PtSc2S4 (P-1) was studied in r²SCAN+rVV10, where its magnetic moment equals 0.00 μB/atom.
Within r2SCAN, La2Fe3RhGe4 (P-4m2) is found to have a magnetic moment of 0.00 μB/atom.